First-principles data

bare Si(100), with buckled dimers (p(2×2)) versus amorphous Si3N4 with 4.3 NH2 and 4.3 NH per nm², initial uptake of B2H6 with no inhibitor, precursor at 10 Pa by transition-state theory on HSE06-D3(BJ)//r2SCAN+rVV10 (no better than guessing on published processes) (remark: r2SCAN+rVV10 missed its lab check on sticking probabilities; first steps on ideal surfaces, not a film's selectivity; one patch of a glass that a learned potential made; the limits are for a further step that takes 1 s or no time; the slab has a lower form; this approach missed its lab check on selectivity; uptake on bare Si may be too low) -> decadic logarithm of the rate of uptake on adsorbate-free Si normalised to that on Si3N4 (lower bound, 400 °C) -0.7, decadic logarithm of the rate of uptake on adsorbate-free Si normalised to that on Si3N4 (lower bound, 500 °C) -2.2, decadic logarithm of the rate of uptake on adsorbate-free Si normalised to that on Si3N4 (lower bound, 600 °C) -3.4, upper limit at 400 °C of log10(uptake rate on bare Si / uptake rate on Si3N4) 8.7, upper limit at 500 °C of log10(uptake rate on bare Si / uptake rate on Si3N4) 9.3, upper limit at 600 °C of log10(uptake rate on bare Si / uptake rate on Si3N4) 9.7